G0W0 with the Bethe-Salpeter equation (from r2SCAN) gives Mg6TiO8 [No. 225] a calculated optical gap by G0W0 and the Bethe-Salpeter equation of 4.81 eV, an energy of the lowest direct exciton by G0W0 and the Bethe-Salpeter equation of 4.86 eV and a calculated binding energy of the exciton that the optical gap counts of 1.97 eV.
G0W0 with the Bethe-Salpeter equation (from r2SCAN) gives HfTiO4 [No. 18] a calculated optical gap by G0W0 and the Bethe-Salpeter equation of 3.91 eV, an energy of the lowest direct exciton by G0W0 and the Bethe-Salpeter equation of 3.91 eV and a calculated binding energy of the exciton that the optical gap counts of 0.62 eV. Experiment gives HfTiO4 (orthorhombic, Pbcn) an optical gap of 3.42 eV (film, annealed, indirect allowed transition, XPS Hf:Ti 0.38:0.62, optical absorption).
G0W0 with the Bethe-Salpeter equation (from r2SCAN) gives KLiTiF6 [No. 149] a calculated optical gap by G0W0 and the Bethe-Salpeter equation of 5.92 eV, an energy of the lowest direct exciton by G0W0 and the Bethe-Salpeter equation of 5.92 eV and a calculated binding energy of the exciton that the optical gap counts of 4.05 eV.